Computed values

| Compound | Case | Theory | Remark | Vertical level above valence band of orthorhombic Hf0.5Zr0.5O2 (charge +1 to +2) [eV] | Ionic relaxation energy in charge state +2 after a vertical transition from charge state +1 [eV] | Mass-weighted displacement ΔQ between charge states +2 and +1 [amu^½ Å] |
|---|---|---|---|---|---|---|
| O vacancy in the interfacial region of orthorhombic Hf₀.₅Zr₀.₅O₂(100) on amorphous SiO₂ | 0.3 Å into the orthorhombic Hf0.5Zr0.5O2 from interface 1, at a site bonded to 1 Hf + 1 Si + 1 Zr | HSE06 | one site in one model; a metastable level; this method missed its lab check; includes rebonding | 2.82 | 1.82 | 8.3 |